When In4Sb3Se (I4/mmm) is calculated with r2SCAN+rVV10, the bulk elastic modulus is 60 GPa. When rhombohedral W7Ti(11-23) surface (R-3m, no. 166) is calculated with r2SCAN+rVV10, the surface energy is 4.2 J/m2. When Ge2SeS2 (Cc) is calculated with r2SCAN+rVV10, the magnetic moment is 0.0 μB per atom. We ran PBEsol, for the best-conducting or the mean polarisation on trigonal Ca3N (P-3m1, no. 164) (wavelength: 1064, thickness: 10) (remark: above a zero of ε1 at 2.42 eV that is too damped to count) and found that its E_pl of the lowest plasmon mode (best-conducting or average polarization) is 10.46 eV.